DFT results

Y5MgIn6 (Immm) by r2SCAN -> 4d-projected local density of states at the Fermi level per eV per yttrium atom 0.88, 5s-projected local density of states at the Fermi level per eV per indium atom 0.036, 5p-projected local density of states at the Fermi level per eV per indium atom 0.26
VNiP (Pnma) by r2SCAN -> 3d-projected local density of states at the Fermi level per eV per vanadium atom 0.96, 3d-projected local density of states at the Fermi level per eV per nickel atom 0.37, 3p-projected local density of states at the Fermi level per eV per phosphorus atom 0.099
rhombohedral perovskite LaNiO₃ by r2SCAN+U -> 5d-projected local density of states at the Fermi level per eV per lanthanum atom 0.007, 4f-projected local density of states at the Fermi level per eV per lanthanum atom 0.004, 3d-projected local density of states at the Fermi level per eV per nickel atom 0.18, 2p-projected local density of states at the Fermi level per eV per oxygen atom 0.15
Ni₅Rh₅Pt₂ (C2/m) by r2SCAN -> 3d-projected local density of states at the Fermi level per eV per nickel atom 1.00, 4d-projected local density of states at the Fermi level per eV per rhodium atom 1.06, 5d-projected local density of states at the Fermi level per eV per platinum atom 0.58
Hf₃Zn₂ (P4/mmm) by r2SCAN -> 5d-projected local density of states at the Fermi level per eV per hafnium atom 0.63, 3d-projected local density of states at the Fermi level per eV per zinc atom 0.010
SrPtBi₂ (Cmcm) by r2SCAN+rVV10 -> 4d-projected local density of states at the Fermi level per eV per strontium atom 0.20, 5d-projected local density of states at the Fermi level per eV per platinum atom 0.24, 6s-projected local density of states at the Fermi level per eV per bismuth atom 0.035, 6p-projected local density of states at the Fermi level per eV per bismuth atom 0.33
NbRuRhGe (I4̄m2) by r2SCAN -> 4d-projected local density of states at the Fermi level per eV per niobium atom 0.42, 4d-projected local density of states at the Fermi level per eV per ruthenium atom 0.25, 4d-projected local density of states at the Fermi level per eV per rhodium atom 0.27, 4s-projected local density of states at the Fermi level per eV per germanium atom 0.006, 4p-projected local density of states at the Fermi level per eV per germanium atom 0.12
Ca₂Ag₂Ga₃ (C2/m) by r2SCAN -> 3d-projected local density of states at the Fermi level per eV per calcium atom 0.43, 4d-projected local density of states at the Fermi level per eV per silver atom 0.055, 4s-projected local density of states at the Fermi level per eV per gallium atom 0.045, 4p-projected local density of states at the Fermi level per eV per gallium atom 0.44
YScIr2 (P4/mmm) by r2SCAN -> 4d-projected local density of states at the Fermi level per eV per yttrium atom 0.14, 3d-projected local density of states at the Fermi level per eV per scandium atom 0.13, 5d-projected local density of states at the Fermi level per eV per iridium atom 0.31
Ta₄Ni₃S₁₆ (C2/m) by r2SCAN+rVV10 -> 3d-projected local density of states at the Fermi level per eV per nickel atom 0.27, 5d-projected local density of states at the Fermi level per eV per tantalum atom 0.26, 3p-projected local density of states at the Fermi level per eV per sulfur atom 0.11
AmZnPO (R3̄m) by r2SCAN -> 6d-projected local density of states at the Fermi level per eV per americium atom 0.078, 5f-projected local density of states at the Fermi level per eV per americium atom 1.13, 3d-projected local density of states at the Fermi level per eV per zinc atom 0.007, 3p-projected local density of states at the Fermi level per eV per phosphorus atom 0.13, 2p-projected local density of states at the Fermi level per eV per oxygen atom 0.11
ScTiPd₄ (Cmcm) by r2SCAN -> 3d-projected local density of states at the Fermi level per eV per scandium atom 0.59, 3d-projected local density of states at the Fermi level per eV per titanium atom 1.25, 4d-projected local density of states at the Fermi level per eV per palladium atom 0.16
SrAuAl (P4/nmm) by r2SCAN -> 4d-projected local density of states at the Fermi level per eV per strontium atom 0.64, 5d-projected local density of states at the Fermi level per eV per gold atom 0.073, 3p-projected local density of states at the Fermi level per eV per aluminum atom 0.54
CuMnTe₄ (P2/m) by r2SCAN+rVV10 -> 3d-projected local density of states at the Fermi level per eV per copper atom 0.16, 3d-projected local density of states at the Fermi level per eV per manganese atom 0.48, 5s-projected local density of states at the Fermi level per eV per tellurium atom 0.015, 5p-projected local density of states at the Fermi level per eV per tellurium atom 0.50
SrIrSb (Pnma) by r2SCAN -> 4d-projected local density of states at the Fermi level per eV per strontium atom 0.33, 5d-projected local density of states at the Fermi level per eV per iridium atom 0.64, 5s-projected local density of states at the Fermi level per eV per antimony atom 0.040, 5p-projected local density of states at the Fermi level per eV per antimony atom 0.43
Y₃RhPd₂InSn₂ (Amm2) by r2SCAN -> 4d-projected local density of states at the Fermi level per eV per yttrium atom 0.62, 4d-projected local density of states at the Fermi level per eV per rhodium atom 0.36, 4d-projected local density of states at the Fermi level per eV per palladium atom 0.11, 5s-projected local density of states at the Fermi level per eV per indium atom 0.018, 5p-projected local density of states at the Fermi level per eV per indium atom 0.48, 5s-projected local density of states at the Fermi level per eV per tin atom 0.014
Ba₂InSi (Amm2) by r2SCAN -> 5d-projected local density of states at the Fermi level per eV per barium atom 0.52, 5s-projected local density of states at the Fermi level per eV per indium atom 0.016, 5p-projected local density of states at the Fermi level per eV per indium atom 0.65, 3p-projected local density of states at the Fermi level per eV per silicon atom 0.25
Cu₂TiSb (P4/mmm) by r2SCAN -> 3d-projected local density of states at the Fermi level per eV per copper atom 0.091, 3d-projected local density of states at the Fermi level per eV per titanium atom 1.18, 5s-projected local density of states at the Fermi level per eV per antimony atom 0.003, 5p-projected local density of states at the Fermi level per eV per antimony atom 0.081
LaPt4Sn (F-43m) by r2SCAN -> 5d-projected local density of states at the Fermi level per eV per lanthanum atom 0.42, 4f-projected local density of states at the Fermi level per eV per lanthanum atom 0.14, 5d-projected local density of states at the Fermi level per eV per platinum atom 0.39, 5s-projected local density of states at the Fermi level per eV per tin atom 0.016, 5p-projected local density of states at the Fermi level per eV per tin atom 1.14
Pd₂Ag₃Au₂ (C2/m) by r2SCAN -> 4d-projected local density of states at the Fermi level per eV per palladium atom 0.32, 4d-projected local density of states at the Fermi level per eV per silver atom 0.047, 5d-projected local density of states at the Fermi level per eV per gold atom 0.074
Sc₂Co₃Al₉ (Cmcm) by r2SCAN -> 3d-projected local density of states at the Fermi level per eV per scandium atom 0.69, 3d-projected local density of states at the Fermi level per eV per cobalt atom 0.63, 3p-projected local density of states at the Fermi level per eV per aluminum atom 0.21
Sc6As3P2Se (C2/m) by r2SCAN -> 3d-projected local density of states at the Fermi level per eV per scandium atom 0.29, 4s-projected local density of states at the Fermi level per eV per arsenic atom 0.001, 4p-projected local density of states at the Fermi level per eV per arsenic atom 0.050, 3p-projected local density of states at the Fermi level per eV per phosphorus atom 0.044, 4p-projected local density of states at the Fermi level per eV per selenium atom 0.039
RhCuGa₆ (Cmmm) by r2SCAN -> 4d-projected local density of states at the Fermi level per eV per rhodium atom 0.49, 3d-projected local density of states at the Fermi level per eV per copper atom 0.15, 4s-projected local density of states at the Fermi level per eV per gallium atom 0.063, 4p-projected local density of states at the Fermi level per eV per gallium atom 0.33
LaYAl₃ (Cmcm) by r2SCAN -> 5d-projected local density of states at the Fermi level per eV per lanthanum atom 0.82, 4f-projected local density of states at the Fermi level per eV per lanthanum atom 0.050, 4d-projected local density of states at the Fermi level per eV per yttrium atom 0.89, 3p-projected local density of states at the Fermi level per eV per aluminum atom 0.26
La₄RuRh (C2/c) by r2SCAN -> 5d-projected local density of states at the Fermi level per eV per lanthanum atom 0.88, 4f-projected local density of states at the Fermi level per eV per lanthanum atom 0.082, 4d-projected local density of states at the Fermi level per eV per ruthenium atom 0.24, 4d-projected local density of states at the Fermi level per eV per rhodium atom 0.14
Sc₅Sb₄Se (Immm) by r2SCAN -> 3d-projected local density of states at the Fermi level per eV per scandium atom 0.43, 5s-projected local density of states at the Fermi level per eV per antimony atom 0.002, 5p-projected local density of states at the Fermi level per eV per antimony atom 0.075, 4p-projected local density of states at the Fermi level per eV per selenium atom 0.033
TiTa5Fe6 (Immm) by r2SCAN -> 3d-projected local density of states at the Fermi level per eV per titanium atom 0.45, 5d-projected local density of states at the Fermi level per eV per tantalum atom 0.58, 3d-projected local density of states at the Fermi level per eV per iron atom 0.45
VNi₄Zn₃ (P4/mmm) by r2SCAN -> 3d-projected local density of states at the Fermi level per eV per vanadium atom 1.36, 3d-projected local density of states at the Fermi level per eV per nickel atom 0.47, 3d-projected local density of states at the Fermi level per eV per zinc atom 0.011
Ti₂Pd₄Cu₃ (C2/m) by r2SCAN -> 3d-projected local density of states at the Fermi level per eV per titanium atom 1.19, 4d-projected local density of states at the Fermi level per eV per palladium atom 0.19, 3d-projected local density of states at the Fermi level per eV per copper atom 0.11
BaSc₂Bi₂O (P4/mmm) by r2SCAN+rVV10 -> 5d-projected local density of states at the Fermi level per eV per barium atom 0.068, 3d-projected local density of states at the Fermi level per eV per scandium atom 0.21, 6s-projected local density of states at the Fermi level per eV per bismuth atom 0.003, 6p-projected local density of states at the Fermi level per eV per bismuth atom 0.17, 2p-projected local density of states at the Fermi level per eV per oxygen atom 0.024
Hf₃Mn₂Co (Pmmm) by r2SCAN -> 5d-projected local density of states at the Fermi level per eV per hafnium atom 0.46, 3d-projected local density of states at the Fermi level per eV per manganese atom 0.64, 3d-projected local density of states at the Fermi level per eV per cobalt atom 0.29
La₄Si₇ (C222₁) by r2SCAN -> 5d-projected local density of states at the Fermi level per eV per lanthanum atom 0.54, 4f-projected local density of states at the Fermi level per eV per lanthanum atom 0.12, 3p-projected local density of states at the Fermi level per eV per silicon atom 0.23